Computed values

* isolated slab with 6 metal-atom layers built from bulk ferroelectric Pca21 ZrO₂ in the (010) orientation, P ∥ c, bare 2×1 slab cell, 1 La-for-Zr substitution(s) and 1 H interstitial(s) per 54 Å², dopants in the cation layer just below the surface: one-shot HSE06 on r2SCAN+rVV10 orbitals and geometries (remark: not checked against measurements) solution energy relative to hexagonal La₂O₃, H₂O and monoclinic ZrO₂ -0.926 eV per La
* Si₂H₆* → SiH₃SiH₂* + H* on a CoSi(100) slab (Co/Si-terminated) with a preadsorbed EtCp coverage of 1.9 nm⁻², simulation cell of 1.56 nm² in the surface plane: optB88-vdW//rev-vdW-DF2 (remark: the same calculation in rev-vdW-DF2 missed its lab check on clean surfaces' barriers) reverse reaction barrier with respect to separately adsorbed products 0.62 eV, transition-state energy relative to the gas-phase reactant -1.92 eV
* bare buckled-dimer Si(100), p(2×2) cell, following sulfur adsorption to 10.2 × 10¹⁴ cm⁻², reaction S(g) → S(surface), lateral cell area of 1.18 nm²: r2SCAN+rVV10 (remark: this method missed its lab check on metals; a rebuilt layer, which a real surface needn't reach) mean reaction energy between zero coverage and this coverage -4.71 eV
* aqueous-phase hydrolysis of the Al-N linkage by H₃O⁺ in the Al(OH)₂(H₂O)-NH₂ cluster representing AlN, 3 additional explicit water molecules, 1 M etchant, hydrolysis: ωB97M-V/SMD//B3LYP-D4 (remark: this method missed its lab check; the change with temperature is unreliable; the metal has fewer neighbors than in many solids, so may react far more easily than its film; the metal may hold too few waters; ωB97M-V's barriers on metals are below measured ones) Gibbs free energy barrier at 80 °C (largest rise from the reactants or any preceding minimum) 43.0 kJ mol⁻¹, log₁₀(k_TST/s⁻¹) per bond (80 °C, [etchant] = 1 M) 6.5, Gibbs free energy barrier at 160 °C (largest rise from the reactants or any preceding minimum) 59.4 kJ mol⁻¹, log₁₀(k_TST/s⁻¹) per bond (160 °C, [etchant] = 1 M) 5.8
* cubic Ni₃Si (trinickel silicide) (Pm3̄m), (100) cleavage, L1₂, split between a mixed Ni+Si plane and a pure Ni plane 1.73 Å apart: PBEsol on rescaled r2SCAN geometries (remark: not checked against measurements; may be of another magnetic state) relaxed cleavage energy (sum over both faces, 1×1 cell) 5.61 J m-2, unrelaxed cleavage energy (total for both faces) 5.81 J m-2, maximum traction under rigid separation (estimated at the r2SCAN peak-traction opening) 39.0 GPa
* polar Pca2₁ phase of Hf₀.₅Zr₀.₅O₂ doped with N on 3.12% of anion sites and compensated by vacancies on 1.56% of O sites, (001)-oriented film at -2% biaxial strain, single Hf₁₆Zr₁₆O₆₁N₂ special quasirandom structure, lowest unconstrained polarization-switching path found for 32 formula units: r2SCAN+rVV10 (remark: not checked against measurements; the path passes a structure below both polar states) polarization reversal barrier 40.3 meV per formula unit
* MoF₆ on the fluorinated (111) surface of bixbyite In₂O₃ carrying 3.4 bridging F atoms per nm², coverage 0.56 per nm², reacted: split into MoOF5 (with O from the surface, on In) and F (on In), 1 Mo-F bond opened: RPBE-D3//r2SCAN+rVV10 (remark: not checked against measurements; other products may be lower) E_ads for reactive adsorption from the gas phase (negative if exothermic) -1.85 eV
* reaction Ni(CH2CHCH2)2* → Ni(CH2CHCH2)* + CH2CHCH2* on Ni-terminated δ-Ni2Si(100) (axes b < a < c) precovered with 5.7 Cl per nm², simulation cell of 1.05 nm² in the surface plane: RPBE//rev-vdW-DF2 (remark: the saddle has no imaginary mode on a rigid slab; close to its periodic image, so may depend on the cell's size) transition-state energy relative to the gas-phase reactant 1.27 eV
* the reaction Ru(C2H5)Cl3* + H* → RuCl3* + C2H6* on Al/Ru-terminated RuAl(110): rev-vdW-DF2 (remark: this method missed its lab check; the saddle is only one stage's, and another may be higher; DFT didn't follow the whole path) E_a relative to separately adsorbed reactants 0.85 eV
* surface step TiBr₄* + SiH₃* → TiBr₃* + SiH₃Br* at the (131) surface of C54-phase TiSi₂ with mixed Si/Ti termination (axes a < b < c): r2SCAN+rVV10//rev-vdW-DF2 (remark: this method puts whole depositions too far uphill) ΔE_r (each adsorbed species calculated separately) 0.37 eV
* a free-standing (110) film of 6 cation layers cut from rutile (P42/mnm) TiO2, 2×1 cell, bare, doped with 2 Al for Ti and 1 O vacancy per 38 Å² cell, dopants in the second cation layer: r2SCAN+rVV10 (remark: not checked against measurements; the k-mesh can miss a band edge) IP (surface near the dopants) 8.03 eV, far-side ionization potential (IP) 7.52 eV, EA (surface nearest the dopants) 5.83 eV, electron affinity E_ea of the film face away from the dopants 5.31 eV, calculated band gap E_g (counting any surface states) 2.2 eV
* cubic intermetallic ScAl (Pm3̄m), Sc vacancy (V_Sc) diffusion, host-atom diffusion: PBEsol on r2SCAN geometries (remark: not checked against measurements; the whole cell distorts, so it may depend on the cell's size; an upper bound; activation energies built on it missed their lab check) 3D migration barrier 1.56 eV
* polar Pca2₁ Hf₀.₅Zr₀.₅O₂ with cation-site fractions of 6.25% Ba and 6.25% W, all stresses relaxed to zero, one SQS model Hf₁₄Zr₁₄Ba₂W₂O₆₄, homogeneous (not domain-wall) switching with polar and spacer layers swapped: r²SCAN (remark: not checked against measurements) relative energy of the reversed state (initial state = 0, dopants not redistributed) -7.5 meV per formula unit, P_s along c (ΔP/2) 44.8 μC cm⁻²
* cubic intermetallic Mo₃Al (Pm3̄n), vacancy-mediated Sb diffusion, Sb substituting for Mo together with an Mo vacancy as the initial state, whose lowest-energy solute-vacancy complex places Sb on an Al site: PBEsol on r2SCAN geometries (remark: not checked against measurements; an upper bound; activation energies built on it missed their lab check) 3D migration barrier 3.79 eV, highest saddle-point energy for solute jumps, relative to the most stable solute–vacancy pair 1.98 eV
* alpha-Al2O3 (R-3c), interstitial Cu, net spin 2 μB at charge +3 and 1 μB at charge +2: HSE06 (remark: such barriers missed their lab check, and real ones can be far lower) classical hole capture barrier at charge +2 from the configuration coordinate diagram 0.04 eV, Marcus barrier for hole capture in charge state +2 0.04 eV
* amorphous indium-gallium oxide (2:1 In:Ga), O atom (bonded to 3 In and 1 Ga; 2.47 Å from the defect) at an O vacancy holding one H (charge +1; as H on metal; the missing O was bonded to 2 In and 1 Ga; nearest metals Ga at 2.0 Å, In at 2.1 Å, In at 2.2 Å, In at 3.4 Å and In at 3.6 Å): HSE06 on r2SCAN geometries (remark: such values missed their lab check; a learned potential made the glass; includes a lasting rearrangement of the glass) ¹⁷O quadrupole coupling C_Q (eQV_zz/h) -1.92 MHz